Calculated properties

Crystal  Symmetry  Functional  Result
RbCu2TaSe4  Ama2  r2SCAN  largest eigenvalue of κ_lat (r2SCAN, phonon BTE, T = 300 K) 0.77 W m-1 K-1
Ag2MgMnO4  #13  r2SCAN  mass per unit volume 6.31 g/cm³; formation energy with respect to competing phases -62 meV per atom; E_coh 4.41 eV atom⁻¹